Simulation summary

With r2SCAN, we obtain for Ba2PdGe3 [Fmmm] a volume of 27.2 Å³/atom.
Calculations on the dilute limit of Fe doping in Mo3N2 [R-3m] with r2SCAN yield a heat of solution of Fe of 0.75 eV, a heat of solution of Fe at saturation of 0.75 eV and a change of volume by one atom of Fe of -2.8 Å³.
With RPBE, we obtain for the (10-10) facet of Zr5ZnSb3 [P63/mcm] an adsorption energy of N by RPBE of -1.67 eV.
Calculations on ZnTaO3 [P-1] with HSE06 yield a volume of 11.2 Å³/atom.